{"compound": "Y-Ni-Pt-Ga compound YNiPtGa", "space_group": "P6₃mc", "method": "DFT-r2SCAN", "Fermi-level density of states [per eV per atom]": 0.58}
{"compound": "C10H22Br2N2", "space_group": "C2/c", "method": "r2SCAN+rVV10 shifted to the HSE06 gap", "optical absorption edge at 1 μm⁻¹ (direct transitions only) [eV]": 6.32, "calculated blueshift of the absorption onset from the bandgap [eV]": 0.10, "optical absorption edge at 10 μm⁻¹ (direct transitions only) [eV]": 6.65, "α_direct at λ = 589 nm [per μm]": 0.00, "theoretical maximum power conversion efficiency of a 0.5 μm thick solar cell from direct absorption [%]": 0.0}
{"compound": "Tl₃LaSc₂Te₆ (thallium lanthanum scandium telluride)", "space_group": "C2/m", "method": "r2SCAN+rVV10", "magnitude of e²qQ/h at the Sc site [MHz]": 2.17, "highest ν_NQR(Sc) [MHz]": 0.418}
{"compound": "Ru-Pd-Pt compound RuPd₃Pt₁₂", "space_group": "P4/mmm", "method": "DFT-r2SCAN", "avg. Bader charge (Ru) [e]": 0.59, "avg. Bader charge (Pd) [e]": 0.18, "avg. Bader charge (Pt) [e]": -0.09}
{"compound": "La-Zn-Sn compound La₃Zn₄Sn₄", "space_group": "C2/m", "method": "DFT-r2SCAN", "ε2 at 0.5 eV excluding the intraband (Drude) term": 30, "ε2 at 0.75 eV excluding the intraband (Drude) term": 26, "ε2 at 1 eV excluding the intraband (Drude) term": 25, "ε2 at 1.25 eV excluding the intraband (Drude) term": 27, "ε2 at 1.5 eV excluding the intraband (Drude) term": 27, "ε2 at 2 eV excluding the intraband (Drude) term": 21}
{"compound": "Ag₃NbI₂F₆", "space_group": "C2/m", "method": "DFT-r2SCAN", "E_f [eV/atom]": -2.01}
{"compound": "K₂Sm₂USe₆ (potassium samarium uranium selenide)", "space_group": "C2/m", "method": "r2SCAN+rVV10", "first-neighbor distance r(U–Se) [Å]": 2.84, "first-neighbor distance r(Sm–Se) [Å]": 2.92, "first-neighbor distance r(K–Se) [Å]": 3.30}
{"compound": "NaNi₂IO₆", "space_group": "R3", "method": "r2SCAN+U shifted to the HSE06 gap", "optical absorption edge at 1 μm⁻¹ (direct transitions only) [eV]": 3.96, "calculated blueshift of the absorption onset from the bandgap [eV]": 0.53, "optical absorption edge at 10 μm⁻¹ (direct transitions only) [eV]": 4.27, "α_direct at λ = 589 nm [per μm]": 0.00, "theoretical maximum power conversion efficiency of a 0.5 μm thick solar cell from direct absorption [%]": 0.3}
{"compound": "Cs₂RaBr₄ (cesium radium bromide)", "space_group": "I4̄2d", "method": "DFT-HSE06", "calculated VBM–CBM gap [eV]": 5.31}
{"compound": "La-Rh-Pt compound LaRhPt₂", "space_group": "R3̄m", "method": "DFT-r2SCAN", "volume [Å^3/atom]": 18.9}
{"compound": "C₁₀H₉ClN₄S", "space_group": "P1̄", "method": "DFT-r2SCAN", "non-SOC r2SCAN band gap [eV]": 2.25}
{"compound": "Na₃Zn₂NiF₉ (sodium zinc nickel fluoride)", "space_group": "P3̄m1", "method": "DFT-HSE06", "calculated VBM–CBM gap [eV]": 5.45}
{"compound": "KLiInF5", "space_group": "C2/c", "method": "DFT-r2SCAN", "calculated VBM–CBM gap [eV]": 6.08}
{"compound": "Cm₂SnS₅", "space_group": "Pbam", "method": "r2SCAN shifted to the HSE06 gap", "n∞": 2.98, "clamped-ion dielectric permittivity ε(∞)": 8.89, "index of refraction at 589 nm": 3.33, "long-wavelength Δn": 0.086, "optical birefringence at 589 nm": 0.206, "optical absorption edge at 1 μm⁻¹ (direct transitions only) [eV]": 1.14}
{"compound": "Rb₂In₂As₃ (rubidium indium arsenide)", "space_group": "C2/m", "method": "r2SCAN+rVV10", "nearest-neighbour As–As distance [Å]": 2.44, "first-neighbor distance r(In–As) [Å]": 2.67, "first-neighbor distance r(Rb–As) [Å]": 3.39}
{"compound": "Na₃US₄ (sodium uranium sulfide)", "space_group": "P2/c", "method": "r2SCAN shifted to the HSE06 gap", "n∞": 2.21, "clamped-ion dielectric permittivity ε(∞)": 4.87, "index of refraction at 589 nm": 2.35, "long-wavelength Δn": 0.138, "optical birefringence at 589 nm": 0.182, "optical absorption edge at 1 μm⁻¹ (direct transitions only) [eV]": 3.02}